Computed values

## ZrSnS2Se2, sheet
WC results
work function Φ: 6.01 eV

## vanadium disulfide (VS₂), atomically thin sheet
GGA-PBEsol results
work function Φ: 5.99 eV

## Ga2 Se1 Te2, atomically thin sheet, at the lattice parameters of Sb₂SeTe₂
MS2 results
remark: doubtful
work function Φ: 5.49 eV

## Mo1 Nb1 S3 Se1, atomically thin sheet, isotropic in-plane strain of -1%
AM05 results
remark: doubtful
work function Φ: 5.87 eV